Calculated properties

1. CsBiO₂ in C2/c: the RPA on a reaction (on r²SCAN's orbitals, with some energies from r²SCAN) (remark: with the correction of another form of a product) mean voltage with Li down to 1.5 V by the RPA 1.83 V
2. BiZrO₄ in P1̄: the RPA on a reaction (on r²SCAN's orbitals, with some energies from r²SCAN) (remark: from its rivals) mean voltage with Li down to 1.5 V by the RPA 2.41 V